| formula | symmetry | case | functional | remark | Q at fixed vacancy concentration [eV] |
|---|---|---|---|---|---|
| NiAl | Pm-3m | hafnium diffusion via vacancies, starting from Hf_Ni + V_Ni, lowest-energy pair with Hf moved to the Al site | RPBE on r2SCAN geometries | the same calculation in r2SCAN missed its lab check; an upper bound | 2.09 |
| TaB2 | P6/mmm | vanadium diffusion via vacancies, substituting for Ta, as a complex with a vacant Ta site | RPBE on r2SCAN geometries | the same calculation in r2SCAN missed its lab check | 5.44 |
| Ni2Al3 | P-3m1 | bismuth diffusion via vacancies, substituting for Al, as a complex with a vacant Al site | PBEsol on r2SCAN geometries | the same calculation in r2SCAN missed its lab check; an upper bound | 0.45 |
| NbN | P-6m2 | Sb migration by the vacancy mechanism, on Nb's site, paired with a vacancy of Nb | optB86b-vdW on r2SCAN geometries | the same calculation in r2SCAN missed its lab check | 2.70 |